Computed values

crystal & method & remark & E_th (thermochemical, 0 K) [eV] \\
\hline
the gas-phase dissociative electron attachment e⁻ + SbH2(NEtMe) → SbH(NEtMe)⁻ + H & PBE0-D3(BJ)//ωB97X-D3(BJ) & not checked against measurements & 1.44 \\